Calculated properties

At the r2SCAN+rVV10 level, Al_3 on single-layer MoS2 (lowest heaped or upright form) (remark: the heaped form may be barely stable, or a saddle) shows a shortest Al-Al distance within the cluster of 2.61 Å, a shortest distance to a surface S atom of 2.36 Å, a net Bader charge on the cluster of 1.63 e, a net Hirshfeld spin moment on the cluster of 0.3 μB and an adhesion energy against the free cluster frozen in this shape (positive if bound) of 1.41 eV. At the transition-state theory on rev-vdW-DF2//r2SCAN+rVV10 level, butylphosphonic acid adsorbed on Cu2O(100) with 5.6×10¹⁴ cm⁻² bridging OH (copper native oxide model) (1.43 nm² cell, gas at 10 Pa) (remark: not checked against measurements) shows a log10 of the equilibrium fractional coverage by the intact molecule, ignoring reactions (250 °C) of -3.7.